First-principles data

1. tetragonal NiMoO4 (space group I41md): a test of r2SCAN+U's magnetic order (no splitting calculated) mean AM spin splitting at the HSE06 level 0.000 eV
2. K7NaSi8 (space group Pa-3): r2SCAN ρ 1.71 g/cm3, decomposition energy ΔEd (compound minus competing phases) 1 meV per atom, atomization energy per atom 2.91 eV/atom